| Crystal | Symmetry | Case | Method | Remark | Result | experiment |
|---|---|---|---|---|---|---|
| In$_5$GaTe$_4$Se$_2$ | - | free-standing 2D crystal, ε$_{biax}$ = +3% in plane | PET-MAD-S 1.6 (machine-learned potential) | - | E$_{strain}$ 12.13 meV per atom; mean normal membrane stress (tension positive) 1.601 N/m | - |
| hexagonal La$_2$O$_3$ | - | uniaxial ε_[1-100] = +2%, ε$_⊥$ = 0 | DFT-PBE | - | average nearest-neighbor distance 2.461 Å; minimum first-shell coordination distance d$_{min}$ of O 2.390 Å; d$_{max}$ from O to its first coordination shell 2.798 Å | - |
| B20 CoSi | P2$_1$3, no. 198 | (111) plane strained biaxially by +2.4% | DFT-r2SCAN | - | computed E$_g$ 0.00 eV | - |
| Cs$_2$SiCl$_2$F$_4$ | I4/mmm, no. 139 | (110) plane strained biaxially by -0.5% | DFT-r2SCAN | - | relative change in the (110) interplanar spacing 0.385 % | - |
| ordered SrHf$_{0.5}$Zr$_{0.5}$O$_3$ | P4/mmm, no. 123 | - | PW91 | - | computed smallest direct gap 3.691 eV | - |
| TaMo | Pm-3m | +1% biaxial strain in the (111) plane | vdW-DF-cx | - | lowest ω$_{opt}$(Γ) (< 0 if imaginary) 223.8 cm^-1 | - |
| SrPbTi2O6 | Pmm2 | - | revTPSS | doubtful: it includes the strain energy of another functional's geometry | formation energy per atom -2.76 eV/atom | - |
| SnSi5C6 | P3m1 | at 4.5 GPa | DFT-PBEsol | - | effective mass of electrons 0.41 m_e | - |
| VNbO4 | Cmmm | -1% uniaxial strain along [100] | DFT-PBEsol | - | cell parameter a 6.503 Å; unit-cell parameter b 6.654 Å; lattice parameter c 2.969 Å; theoretical density 5.373 g/cc; average nearest-neighbor distance 1.967 Å; minimum first-shell coordination distance d$_{min}$ of Nb 1.978 Å | - |
| In$_4$Ga$_3$P$_2$As$_5$ | R3m, no. 160 | - | MACE-MPA-0 (machine-learned potential) | - | formation energy per atom -0.25 eV/atom | - |
| Ca$_2$PbHfO$_6$ | I4/m, no. 87 | - | DFT-PBEsol | doubtful | hole effective mass (harmonic mean over directions) 4.553 m_e | - |
| Hf$_3$W$_3$C$_5$ | Cm, no. 8 | - | DFT-PBEsol | - | computed E$_g$ 0.00 eV | - |
| ZrPtSe$_3$Te | - | free-standing 2D crystal | DFT-PBE | - | computed E$_g$ 0.00 eV | - |
| GeTi$_2$O$_6$ | C2, no. 5 | - | MS2 | - | volume per atom 16.6 Å3/atom | - |
| NaAg$_2$ | Fd-3m, no. 227 | - | vdW-DF-cx | without LO-TO splitting | highest phonon wavenumber at q = 0 (without LO–TO splitting) 233 cm^-1 | - |
| EuPb3 | P4/mmm | - | DFT-PBEsol | - | formation energy per atom -0.46 eV/atom | EuPb3 (AuCu3 type, Pm-3m): formation enthalpy -41.94 kcal/mol (298 K, DTA) |